Calculations on the electron-induced heterolytic cleavage MoCl4 → MoCl3⁺ + Cl⁻ in the gas phase with B2GP-PLYP-D3(BJ)//ωB97X-D3(BJ) (remark: not checked against measurements) yield an E_th (thermochemical, 0 K) of 8.84 eV.